DFT results

Calculations on Si nitride Si-N scission by HF (Si(OH)3-NHSi(OH)3 cluster, aqueous phase) (3 further explicit waters, etchant at 1 mol/L, associative path) with r²SCAN-D4/SMD//B3LYP-D4 (remark: this method missed its lab check; ωB97M-V's Si-N barriers are far below those from measured etch rates) yield a Gibbs energy barrier at 25 °C (largest rise from the reactants or any minimum reached first) of 35.1 kJ/mol and a log10 of the Eyring rate per bond in s⁻¹ (25 °C, 1 mol/L of etchant) of 6.7. Calculations on the reaction Sb(CH3)3(g) → Sb(CH3)2* + CH3* (dissociative adsorption) at two bonded surface atoms (bare Ge and bare Ge) on otherwise H-saturated Ge(110) (1.36 nm² cell) with r²SCAN+rVV10 (remark: not checked against measurements) yield an adsorption energy before reaction (negative if bound) of -1.21 eV and a reaction energy (from the separated reactants to the product) of -2.18 eV. Calculations on a short-circuited TiN(111)/Hf0.5Zr0.5O2(001)/TiN(111) capacitor with a polar Pca2_1 film and Ti-terminated electrodes (8 cation planes thick, ordered alloy, rock-salt TiN strained to fit the film, abrupt single-domain model, polarization counted from cubic fluorite, with 1 O added for each outermost cation at its top interface, polarized away from the top interface) with LDA on r²SCAN+rVV10 geometries (remark: not checked against measurements; the film became distorted at an interface; the reference film became distorted at an interface; includes any change in the interface's reconstruction) yield an energy change from the stoichiometric interface (relative to O2 at 0 K, uncorrected) of -5.28 eV per O added. With r²SCAN+rVV10//rev-vdW-DF2, we obtain for surface-bound PH3 on silicon-terminated tetragonal MoSi2(112) (remark: the same calculation in rev-vdW-DF2 missed its lab check) an adsorption energy (negative if bound) of -0.75 eV. With HSE06 (relaxed in HSE06), we obtain for O interstitial in amorphous InGaZnO4 (Fermi level at the conduction band minimum, against ½O2) (remark: a learned potential made the glass; not checked against measurements, and a related check on crystals missed) a standard deviation over sites of the formation energy (charge 0) of 0.20 eV, a standard deviation over sites of the formation energy (charge -1) of 0.29 eV and a standard deviation over sites of the formation energy (charge -2) of 0.31 eV. Calculations on the reaction Zr* + F* + Ga(NMe2)3(g) → Zr(NMe2)* + GaF(NMe2)2(g) at the added Zr atom (originally bonded to 6 F) on β-ZrF4(100) with one added ZrF4 unit (1.54 nm² cell) with r²SCAN+rVV10 (remark: not checked against measurements) yield a reaction energy of the ligand's uptake of 0.01 eV. Calculations on the reaction Al(iPr-amd)(C2H5)2* → Al(C2H5)2* + iPr-amd* on Al-terminated θ-CuAl2(001) (iPr-amd: N,N'-diisopropylacetamidinate) with harmonic transition-state theory on RPBE//rev-vdW-DF2 (remark: the saddle has no imaginary mode on a rigid slab; DFT didn't follow the whole path) yield a log10 of the backward rate constant in s⁻¹ (300 °C, per site at unit coverages) of -6.4 and a log10 of the reaction probability per collision from the gas (300 °C) of -30.4. With hybrid DFT (HSE06), we obtain for interstitial O in amorphous In-Ga-Zn oxide (In:Ga:Zn = 1:3:6) (at a site where it rests at charge 0 as a peroxide ion, with O bonded to Ga at 2.25 Å, In at 2.27 Å, and O bonded to Ga at 1.92 Å, Zn at 2.03 Å, Zn at 2.27 Å) (remark: a learned potential made the glass; not checked against measurements, and a related check on crystals missed; one site in one model) a transition level above valence band (0/-2) of 1.71 eV. With HSE06 on r²SCAN+rVV10 geometries, we obtain for 4L-MoS2 (AbA BcB CaC AcA) (sites lettered from the bottom, anions in capitals) (remark: not checked against measurements) a mean electrostatic potential at layer 2's atoms minus layer 1's (from the bottom) of -43.4 mV, a mean electrostatic potential at layer 3's atoms minus layer 2's (from the bottom) of -51.9 mV and a mean electrostatic potential at layer 4's atoms minus layer 3's (from the bottom) of -7.5 mV. Calculations on one Ir atom on free-standing monolayer 1H-MoS2 with a vacancy of one Mo and all its six S neighbours with r²SCAN+rVV10 (remark: this method missed its lab check; the empty opening is metastable) yield a binding energy (at its deepest site, against the free atom, positive if bound) of 8.32 eV, an energy relative to bulk Ir (at its deepest site) of -0.74 eV and an energy relative to an adatom on the pristine sheet (at its deepest site) of -5.12 eV. With a collision-limit estimate on r²SCAN-D4//PBE0-D3(BJ), we obtain for the gas-phase reaction Se(NHtBu)2 → Se(NHtBu) + NHtBu (remark: not checked against measurements) a log10 of an upper bound on the high-pressure rate constant in s⁻¹ (200 °C) of 0.7, a log10 of an upper bound on the high-pressure rate constant in s⁻¹ (300 °C) of 4.2 and a log10 of an upper bound on the high-pressure rate constant in s⁻¹ (400 °C) of 6.7. With rev-vdW-DF2//r²SCAN+rVV10, we obtain for the etch step (*O)2SiF2 + H2O(g) + H2O(g) → (*O)SiF2(OH) + *OH + H2O(g) (H2O breaking the Si-O back bond, with a second H2O as the proton's relay; once the site has reacted with 1 HF) on α-cristobalite SiO2(101) surface with 4.9 single silanols/nm² (1.63 nm² cell) (remark: r2SCAN+rVV10 missed its lab check on barriers; a higher saddle may lie on the way; the saddle covers only a later part of the step; the saddle covers only part of the step) an activation barrier (from the adsorbed state) of 0.89 eV, a transition-state energy (relative to the separated reactants) of -0.44 eV, a reverse barrier (from the adsorbed products) of 0.29 eV and an overall barrier (largest rise from any state to a later one, desorption included) of 1.18 eV. Calculations on gaseous GaH2(SiMe3)⁺ (doublet, cation of: dihydrido(trimethylsilyl)gallium) with ωB97X-D3(BJ) yield a zero-point energy of 3.375 eV. Calculations on gaseous InH3(NHMe2) (name: (dimethylamine)trihydridoindium) with ωB97M-V//ωB97X-D3(BJ) (remark: not checked against measurements; the ion is at best metastable; a dipole-bound anion wouldn't show in this basis) yield an adiabatic electron affinity (the anion is in loosely held pieces) of -0.10 eV. Calculations on an ordered monolayer of the thiol C10H5F17S (R-SH → RS* + ½ H2, R = 1H,1H,2H,2H-perfluorodecyl) on pristine Cu(100) (2.25 molecules per nm², 1 per cell) with r²SCAN+rVV10 on rev-vdW-DF2 geometries (remark: not checked against measurements) yield a work function of the uncoated surface of 4.65 eV. With DFT (r2SCAN), we obtain for zincblende AlN with 16.7% Y cation substitution (stress-free, one quasi-random Al40Y8N48 cell) (remark: not checked against measurements) an energy relative to the wurtzite phase of -13.2 meV per formula unit.